Computed values

Task: estimate the r2SCAN result for an In atom (with a share of the trapped electrons; neighbours O at 2.16, 2.19 and 2.19 Å; nearest metal In at 2.85 Å; 2.6 Å from the defect) at interstitial H (charge -1; as a hydroxyl; nearest metals Ga at 2.2 Å, In at 2.6 Å, In at 2.6 Å, Zn at 2.9 Å and In at 3.4 Å) in melt-quenched amorphous InGaZnO$_{4}$ (quench rate 270 K/ps) (remark: such values missed their lab check, which had only other elements; a learned potential made the glass; it may ionize in a larger cell; metals trap two of the electrons, and in HSE06 such forms are almost never as stable as charge +1).
Answer: ¹¹⁵In C_Q 261 MHz and EFG asymmetry parameter η 0.60